Computed values

Zr3V2Ag [P4/mmm, tetragonal] | DFT (PBEsol) | electronic DOS in a window of about ±0.4 eV centered on the Fermi energy 1.386 states/eV per atom | GH 30.23 GPa | Hill Young's modulus EH 83.78 GPa | C11 160.3 GPa | C12 96.78 GPa | C13 109.7 GPa
Ti3MoIr [Cmcm, orthorhombic], (001)-oriented surface, t_film = 6.6 Å | DFT (r2SCAN) | surface energy σ 2.39 J/m2